Calculated properties

| crystal | case | functional | remark | result |
|---|---|---|---|---|
| germanium (space group Fd-3m) with a substitutional arsenic concentration of 1.4×10²¹ atoms/cm³ (3.12 at.%) | non-SOC calculation, ordered array of neutral impurities, host at its undoped r2SCAN lattice constants, conduction band edge defined at L | LAK on r²SCAN geometries | not checked against measurements | doping-induced shift of the lowest level of the split conduction band edge -0.416 eV; spectral weight of the lowest level formed by splitting of the conduction band edge E$_{c}$ 23 %; change in energy on doping of the second-lowest level arising from the conduction band edge splitting -0.068 eV; spectral weight of the second-lowest CBM-derived level 74 % |
| Fd-3m Ge_(1−x)Te_x with x = 0.781% (3.4×10²⁰ substitutional Te atoms per cm³) | non-SOC calculation, ordered array of neutral impurities, host at its undoped r2SCAN lattice constants, conduction band edge defined at L | TASK on r²SCAN geometries | not checked against measurements; its carriers are neither clearly free nor bound | doping-induced shift of the lowest level of the split conduction band edge -0.329 eV; spectral weight of the lowest level formed by splitting of the conduction band edge E$_{c}$ 15 %; change in energy on doping of the second-lowest level arising from the conduction band edge splitting -0.035 eV; spectral weight of the second-lowest CBM-derived level 74 % |
| bulk InP (F-43m) in which 3.12% of the indium sites are occupied by tin (impurity density 6.1×10²⁰ cm⁻³) | ordered doping with neutral centers, lattice parameters constrained to undoped r2SCAN+rVV10 values, excluding spin-orbit coupling | TASK on r²SCAN geometries | not checked against measurements; its carriers are neither clearly free nor bound; the conduction band edge is ill-defined | lowest majority-spin CBM sublevel shift (doped minus undoped) -0.258 eV; share of spectral weight held by the lowest level resulting from the splitting of the majority-spin CBM 63 %; energy shift upon doping of the second-lowest majority-spin level of the split conduction band minimum 0.205 eV; spectral weight of the second-lowest level into which the conduction band edge splits (majority spin) 34 % |
| Fd-3m Si_(1−x)Te_x with x = 1.85% (9.2×10²⁰ substitutional Te atoms per cm³) | neutral dopants in a periodic supercell, undoped r2SCAN lattice parameters, without SOC | TASK on r²SCAN geometries | not checked against measurements | doping-induced shift of the lowest level of the split conduction band edge -0.212 eV; spectral weight of the lowest level formed by splitting of the conduction band edge E$_{c}$ 78 %; change in energy on doping of the second-lowest level arising from the conduction band edge splitting 0.113 eV; spectral weight of the second-lowest CBM-derived level 15 % |
| Fd-3m Ge_(1−x)Al_x with x = 0.463% (2.0×10²⁰ substitutional Al atoms per cm³) | non-SOC calculation, ordered array of neutral impurities, host at its undoped r2SCAN lattice constants, conduction band edge defined at L | DFT-r2SCAN | not checked against measurements | doping-induced shift of the lowest level of the split conduction band edge 0.011 eV; spectral weight of the lowest level formed by splitting of the conduction band edge E$_{c}$ 75 %; change in energy on doping of the second-lowest level arising from the conduction band edge splitting 0.055 eV; spectral weight of the second-lowest CBM-derived level 24 % |
| 2H-WSe2 (P63/mmc) with N on 2.08% of the Se sites (6.7×10²⁰ cm⁻³) | bulk layered crystal, periodic array of neutral dopants, at the undoped r2SCAN+rVV10 lattice, no spin-orbit coupling | LAK on r²SCAN+rVV10 geometries | not checked against measurements; its carriers are neither clearly free nor bound | minority-spin energy shift of the lowest split CBM component (doped minus undoped) 0.033 eV; spectral weight of the lowest level of the split conduction band edge (minority spin) 62 %; minority-spin CB edge shift (doped − undoped), second-lowest split level 0.117 eV; minority-spin spectral weight carried by the second-lowest level arising from the splitting of the conduction band minimum (CBM) 20 %; shift on doping of the third-lowest level into which the conduction band edge splits (minority spin) 0.274 eV; spectral weight of the third-lowest level into which the conduction band edge splits (minority spin) 11 % |
| 4H-SiC (P63mc) with Sn on 6.25% of the C sites (3.0×10²¹ cm⁻³) | periodic array of neutral dopants, site beside 4 Si (hexagonal), at the undoped r2SCAN lattice, site symmetry 3m, no spin-orbit coupling | HSE06 on r²SCAN geometries | not checked against measurements; another form is close in energy, and other methods may prefer it; the doped cell is a semimetal; the conduction band edge is ill-defined | doping-induced shift of the lowest level of the split conduction band edge -3.240 eV; spectral weight of the lowest level formed by splitting of the conduction band edge E$_{c}$ 9 %; change in energy on doping of the second-lowest level arising from the conduction band edge splitting -0.169 eV; spectral weight of the second-lowest CBM-derived level 42 %; doping-induced conduction band edge shift ΔE$_{c}$ for the third split level from the bottom 0.465 eV; spectral weight of the third-lowest level into which the conduction band edge splits 32 % |
| 4H-SiC (P63mc) with B on 2.78% of the Si sites (1.3×10²¹ cm⁻³) | periodic array of neutral dopants, site beside 4 C (hexagonal), at the undoped r2SCAN lattice, site symmetry 3m, no spin-orbit coupling | LAK on r²SCAN geometries | not checked against measurements; another form is close in energy, and other methods may prefer it | doping-induced shift of the lowest level of the split conduction band edge 0.087 eV; spectral weight of the lowest level formed by splitting of the conduction band edge E$_{c}$ 87 %; change in energy on doping of the second-lowest level arising from the conduction band edge splitting 0.285 eV; spectral weight of the second-lowest CBM-derived level 12 % |
| Fd-3m Ge_(1−x)In_x with x = 0.463% (2.0×10²⁰ substitutional In atoms per cm³) | non-SOC calculation, ordered array of neutral impurities, host at its undoped r2SCAN lattice constants, conduction band edge defined at L | TASK on r²SCAN geometries | not checked against measurements | doping-induced shift of the lowest level of the split conduction band edge 0.011 eV; spectral weight of the lowest level formed by splitting of the conduction band edge E$_{c}$ 74 %; change in energy on doping of the second-lowest level arising from the conduction band edge splitting 0.056 eV; spectral weight of the second-lowest CBM-derived level 24 % |
| crystalline GaAs (F-43m) containing 6.25 N_As impurities per hundred As sites (1.4×10²¹ cm⁻³) | neutral dopants in a periodic supercell, undoped r2SCAN lattice parameters, without SOC | TASK on r²SCAN geometries | not checked against measurements | doping-induced shift of the lowest level of the split conduction band edge -0.820 eV; spectral weight of the lowest level formed by splitting of the conduction band edge E$_{c}$ 71 %; change in energy on doping of the second-lowest level arising from the conduction band edge splitting 1.119 eV; spectral weight of the second-lowest CBM-derived level 14 %; doping-induced conduction band edge shift ΔE$_{c}$ for the third split level from the bottom 1.484 eV; spectral weight of the third-lowest level into which the conduction band edge splits 11 % |
| 3C-SiC:Ge (F-43m, [Ge] = 1.5×10²¹ cm⁻³, 3.12% of C sites) | neutral dopants in a periodic supercell, undoped r2SCAN lattice parameters, without SOC | LAK on r²SCAN geometries | not checked against measurements | doping-induced shift of the lowest level of the split conduction band edge -0.252 eV; spectral weight of the lowest level formed by splitting of the conduction band edge E$_{c}$ 32 %; change in energy on doping of the second-lowest level arising from the conduction band edge splitting 0.064 eV; spectral weight of the second-lowest CBM-derived level 66 % |
| SnO$_{2}$ (P42/mnm) doped on the Sn site at an atomic ratio W/(W+Sn) of 4.17% (1.1×10²¹ cm⁻³) | neutral dopants in a periodic supercell, undoped r2SCAN lattice parameters, without SOC | DFT-r2SCAN | not checked against measurements; dopant states pin the Fermi level, so the carrier count is an estimate | lowest majority-spin CBM sublevel shift (doped minus undoped) -0.173 eV; share of spectral weight held by the lowest level resulting from the splitting of the majority-spin CBM 15 %; energy shift upon doping of the second-lowest majority-spin level of the split conduction band minimum 0.108 eV; spectral weight of the second-lowest level into which the conduction band edge splits (majority spin) 81 % |